## amorphous Hf41Si11N48 with one Hf atom replaced by Pd, mean over sites
RPBE on r2SCAN geometries results
remark: not checked against measurements; a learned potential made the glass; other atoms move most in some hops; some hops don't start from their lowest state; sites were chosen for an easy hop of the host's atom
Em into a neighbouring V_Hf: 0.98 eV